Computed values

## Sn3O4 (tritin tetroxide) (P21/c)
DFT (r2SCAN) results
average screening-induced shift of the oxygen 1s level: 1.27 eV